Computed values

Within CCSD(T) with measured sublimation enthalpies, the reaction MoO2Br2(g) + 3 CH3OH(g) → Mo(s) + 3 HCHO(g) + 2 HBr(g) + 2 H2O(g) is found to have a reaction enthalpy ΔH at T = 298 K of 2.37 eV.
the reaction Ru(CH2CHCHCH2)(PhEt)(g) + 13/2 HCHO(g) → Ru(s) + 6 C2H2(g) + 13/2 CO(g) + 17/2 H2(g) (PhEt: ethylbenzene) was studied in ωB97M(2) with measured sublimation enthalpies (remark: the same calculation in ωB97M-V missed its lab check), where its reaction enthalpy ΔH at T = 298 K equals 12.97 eV.